Computed values

At the r2SCAN+rVV10 level, the (001) surface of Mn3Ni2 (space group P4/mmm) (7.6 Å film) (remark: doubtful: it includes the strain energy of another functional's geometry) shows a specific surface energy of 3.41 J/m2. At the HSEsol level, tetragonal CdZn$_2$SeTe$_2$(100) surface (space group #119) (film thickness 10.7 Å) (remark: doubtful: it includes the strain energy of another functional's geometry) shows a specific surface energy of 0.31 J/m2. According to DFT-LDA, orthorhombic Mg$_2$CdS$_2$Se(100) surface (space group #36) (film thickness 6.2 Å) (remark: doubtful: it includes the strain energy of another functional's geometry) has a specific surface energy of 0.68 J/m2. According to r2SCAN+SOC, orthorhombic La$_3$PSe$_2$(001) surface (space group #71) (film thickness 6.4 Å) has a specific surface energy of 0.81 J/m2.